r2SCAN+rVV10 run on clean Ru(0001) surface, reaction HfCl4 → HfCl3* + Cl* at a full inhibitor layer of 2,2,6,6-tetramethyl-3,5-heptanedione (enol) (bound by Hthd → C11H19O2* + ½ H2; 1.9 per nm²), slab cell with a surface area of 1.57 nm² (remark: not checked against measurements; other bonds change too; the inhibitors move aside, over an unknown barrier) finished: reaction energy from the separated reactants to the adsorbed products = -2.99 eV
r2SCAN+rVV10 run on MoS₂/MoS₂/WS₂ trilayer (bottom to top) with AbA BaB AcA stacking, registry given bottom first, anions in caps, strained to a shared lattice constant a (remark: not checked against measurements) finished: perpendicular separation of neighbouring atomic planes across the gap between layers 1 and 2 from the bottom = 3.120 angstrom, perpendicular separation of neighbouring atomic planes across the gap between layers 2 and 3 from the bottom = 3.119 angstrom
DFT-r2SCAN run on In-Ga-Zn oxide (amorphous, 3:1:2 metal atomic ratio), In atom (bonded to 6 O; 2.61 Å from the defect) at an O vacancy holding two H (charge +2; as one H on metal and a hydroxyl; the missing O was bonded to 1 In, 1 Ga and 2 Zn; nearest metals Zn at 1.7 Å, Ga at 2.0 Å, Zn at 2.1 Å, In at 3.0 Å and Ga at 3.4 Å) (remark: such values missed their lab check, which had only other elements; a learned potential made the glass; includes a lasting rearrangement of the glass) finished: QCC C_Q for In-115 = 290 MHz, quadrupole asymmetry parameter η = 0.60
r2SCAN+rVV10 run on butanal adsorbed on dried amorphous SiO2, with strained, exposed Si and 1.4 free OH per nm², molecular adsorption, coverage 0.69 nm⁻² (remark: one small patch, and a learned potential made the glass; the surface is metastable, as it has a lower form; at best metastable, as a reacted form is lower in r2SCAN+rVV10) finished: surface deformation energy = 0.88 eV, deformation energy of the adsorbate = 0.16 eV, interaction energy of the deformed adsorbate and surface = -2.34 eV, E_ads,nl (nonlocal dispersion part of the adsorption energy) = -0.29 eV
DFT-r2SCAN run on Cu (copper) in Fm3̄m, cubic, Cl–Cl solute pair (both atoms on Cu lattice sites), periodic simulation cell of 108 sites (remark: this method missed its lab check on indium's pairs in Cu and Ag; the two sharing one site, which wasn't tried, may be lower; the interaction reaches far, so further shells and periodic images may matter) finished: Eb of the most stable configuration found (Eb > 0 for attraction) = 0.647 eV
DFT-r2SCAN run on the Σ11 (332)[1-10] symmetric tilt grain boundary in rock-salt MgO (remark: not checked against measurements) finished: GB energy = 2.304 J/m2, V_exc/A = 0.47 angstrom
RPBE//rev-vdW-DF2 run on CHCC adsorbate on Si-terminated CoSi₂(111) bearing 8.1 O atoms nm⁻², lateral cell area: 1.12 nm² (remark: the same calculation in rev-vdW-DF2 missed its lab check on clean surfaces; the surface itself rearranges; the layer rearranges into a lower form than its reference; an adsorbed state may be short-lived; the layer has a lower arrangement that the search missed; the search may have missed a lower arrangement of the layer; may include a further rebuilding of the surface) finished: E_f (vs. CH₄(g), H₂(g)) = 4.91 eV, adsorption energy difference from the bare surface (positive if weaker) = -1.08 eV
ωB97M-V//ωB97X-D3(BJ) run on the gas-phase dissociation SbHBr2⁺ (rearranged) → SbHBr⁺ + Br (remark: not checked against measurements) finished: energy of dissociation at 0 K = 1.97 eV
RPBE on r2SCAN geometries run on the intrinsic stacking fault on (111) in a random fcc Cu0.917Ag0.083 alloy, without segregation (remark: the same calculation in r2SCAN missed its lab check) finished: fault energy = 34.2 mJ/m²
harmonic transition-state theory on optB88-vdW//rev-vdW-DF2 run on surface reaction AlBrI₃* → AlI₃* + Br* on the Al-terminated γ-TiAl(110) surface (remark: the same calculation in rev-vdW-DF2 missed its lab check on barriers; a reactant or product has no intact minimum) finished: log10(k1/s⁻¹), forward step, T = 200 °C = 7.2, log10(k1/s⁻¹), forward step, T = 300 °C = 8.1, log10(k1/s⁻¹), forward step, T = 400 °C = 8.7
r2SCAN-D4//ωB97X-D3(BJ) run on gas-phase dissociative ionization e⁻ + TiCl4(SMe2) → TiCl3(SMe2)⁺ + Cl + 2 e⁻ (remark: not checked against measurements) finished: thermochemical reaction threshold ΔE(0 K) = 10.45 eV
ωB97M(2)//PBE0-D3(BJ) run on gas-phase reaction Si(tBu)(OMe)3 → SiH(OMe)3 + Me2C=CH2 (remark: not checked against measurements) finished: ΔH‡ (298 K), one step = 345.4 kJ/mol
TASK run on V_O + H near the interface of a-Al₂O₃ on a-InGaZnO₄, at a depth of 2.0 Å in amorphous Al₂O₃ from interface 2 (remark: one site in one model; shallow levels aren't counted; the passivant doesn't stay bonded at the defect; a nearby site is lower; a lower state of another sort isn't counted; includes a wider rearrangement of the stack) finished: stable charge state at the a-InGaZnO₄ VBM = 3 e, stable charge q with the Fermi energy at the amorphous InGaZnO₄ conduction-band edge = 1 e
DD-PBE0 run on O interstitial in amorphous Ga-Zn-O (Ga:Zn = 1:1), at a site where it rests at charge 0 as a peroxide ion, with O bonded to Zn at 2.02 Å, Ga at 2.04 Å, Zn at 2.25 Å, and O bonded to Zn at 1.99 Å, Zn at 2.02 Å (remark: a learned potential made the glass; not checked against measurements, and a related check on crystals missed; a single hole may be bound too weakly; one site in one model) finished: effective Hubbard correlation energy U of the defect = -0.93 eV
r2SCAN+rVV10 run on monoclinic (P21/c) Hf0.75Zr0.25O2 with La on 12.5% of the cation sites and compensating vacancies on 3.12% of the O sites, stress-free, one quasi-random Hf21Zr7La4O62 cell finished: monoclinic β angle = 98.4 deg, average volume per cation = 35.83 Å³
DFT-r2SCAN run on amorphous InGaZnO₄ generated with a cooling rate of 270 K/ps, O atom (bonded to 2 In and 1 Zn; 3.30 Å from the defect) at an O vacancy (charge +2; the missing O was bonded to 1 In and 2 Zn; nearest metals Zn at 1.9 Å, Zn at 2.3 Å, In at 2.4 Å, Zn at 3.3 Å and In at 3.3 Å) (remark: not checked against measurements; a learned potential made the glass; without the cell's charged background, about 0.2 eV higher per unit of positive charge; with the core hole its sign may differ) finished: O 1s BE shift (initial state only) vs. mean O BE of the defect-free film = -0.23 eV, O 1s binding energy shift in the initial-state approximation, relative to the same atom without the defect = -0.09 eV